DFT results

When Sc4Ta2O11 in P-1 is calculated with r2SCAN, the density is 6.269 g/cm³, the mean distance to the nearest neighbour is 2.012 Å, the lattice constant a is 6.117 Å, the lattice constant b is 7.194 Å, the lattice constant c is 9.268 Å and the mean distance from the Sc site to its first shell of neighbours is 2.122 Å.
We ran PBEsol on the cobalt iridium germanide CoIr3Ge2 in P3m1, No. 156 and found that its density is 15.49 g/cm³, its mean distance to the nearest neighbour is 2.459 Å, its lattice constant a is 4.103 Å, its lattice constant c is 11.49 Å and its mean distance from the Ir site to its first shell of neighbours is 2.776 Å.